low quartz (SiO<sub>2</sub>), phosphorus atom occupying an oxygen lattice site (P<sub>O</sub>), charge 0, C1 symmetry by RPBE at r2SCAN's lattice → average P–Si bond length over 2 bonds to the defect P 2.166 Å